Simulation summary

DFT (PBEsol) run on 2H-Ag finished: phonon-limited basal-plane resistivity at 300 K = 2.066 μΩ cm, c-axis electron-phonon resistivity at 300 K = 1.909 μΩ cm, electron-phonon interaction constant lambda = 0.149, conduction-electron mean free path at 300 K = 43.55 nm [expt.: Ag (Fm-3m): resistivity 1.6 μΩ cm (bulk), electron–phonon coupling constant 0.1 (empirical, from tunnelling, Tc and specific heat); Ag (fcc, Fm-3m): resistivity 1.61 μΩ cm (298 K)]
PBEsol+DMFT run on NbS2 (P63/mmc) finished: maximum long-time d-shell magnetic moment in the paramagnetic phase = 0.261 μ_B, max. instantaneous d moment = 1.688 μ_B, m*/m_band = 1.145